Calculated properties

GGA-PBEsol gives ordered Sn0.5Ge0.5 (C2/m) (ε_biax = +0.8% in the (001) plane) a D(E) averaged from about 0.2 eV below to about 0.2 eV above EF of 0.044 states/eV per atom, a strain energy per atom of 0.950 meV per atom and a half-trace of the in-plane stress tensor (compression negative) of 0.750 GPa.